Simulation summary

r²SCAN+rVV10 predicts that the Rb₂PdTe₂(110) surface (Immm, orthorhombic) has an IP of 3.52 eV. r²SCAN+rVV10 gives the (001) surface of KLiS (P4/nmm) an IP of 2.85 eV. r²SCAN+rVV10 gives the BaBeS₂(010) surface (P2₁/c, monoclinic) an IP of 5.28 eV. r²SCAN+rVV10 gives the (001) surface of WMo2S6 (Cmcm) an IP of 5.67 eV. r²SCAN+rVV10 predicts that the (107) surface of Li2Ce4N4S3 (I4/mmm) has an IP of 4.67 eV. vdW-DF-cx predicts that the matlockite-type barium chlorofluoride(001) surface (P4/nmm, tetragonal) has an IP of 7.41 eV. r²SCAN predicts that the (100) surface of Dy2S3 (Pnma) (remark: 4f levels left out) has an IP of 6.45 eV. r²SCAN+rVV10 predicts that the rock-salt yttrium(III) nitride(100) surface (Fm-3m, cubic) has an IP of 3.39 eV. r²SCAN gives the YTaON₂(010) surface (Cc, monoclinic) an IP of 5.19 eV. r²SCAN gives the Ra₃ScRhO₆(100) surface (C2/m, monoclinic) an IP of 2.65 eV. r²SCAN+rVV10 predicts that the BaMg₂Bi₂(01-11) surface (P-3m1, trigonal) has an IP of 3.84 eV. r²SCAN predicts that the LiPN₂(010) surface (Pna2₁, orthorhombic) has an IP of 6.34 eV.